First-principles data

Ni2F5 (space group C2/m); r2SCAN+U; distance between the nearest nickel and fluorine atoms: 1.79 angstrom
Ir4Ru3Fe (space group C2/m); DFT (r2SCAN); distance between the nearest ruthenium and iridium atoms: 2.66 angstrom; Ru–Ru nearest-neighbor distance: 2.66 angstrom; distance between the nearest iron and ruthenium atoms: 2.68 angstrom
RhCaN (space group P42/mmc); DFT (r2SCAN); distance between the nearest rhodium and nitrogen atoms: 1.87 angstrom; distance between the nearest calcium and nitrogen atoms: 2.55 angstrom
Rb2NaBAs2 (space group C2/m); r2SCAN+rVV10; distance between the nearest boron and arsenic atoms: 1.87 angstrom; distance between the nearest sodium and arsenic atoms: 2.96 angstrom; distance between the nearest rubidium and boron atoms: 3.28 angstrom